Calculated properties

r²SCAN+rVV10 run on amorphous As30Ge26Te44 (remark: a learned potential made the glass) finished: vibrational specific heat (harmonic, T = 500 K) = 0.252 J/g·K, vibrational specific heat (harmonic, T = 600 K) = 0.253 J/g·K
r²SCAN+rVV10 run on amorphous Si46B33H21 (mass density 2.183 g cm⁻³) (remark: a learned potential made the glass) finished: vibrational specific heat (harmonic, T = 100 K) = 0.283 J/g·K, vibrational specific heat (harmonic, T = 150 K) = 0.461 J/g·K, vibrational specific heat (harmonic, T = 200 K) = 0.621 J/g·K, vibrational specific heat (harmonic, T = 250 K) = 0.758 J/g·K, vibrational specific heat (harmonic, T = 300 K) = 0.870 J/g·K, vibrational specific heat (harmonic, T = 400 K) = 1.03 J/g·K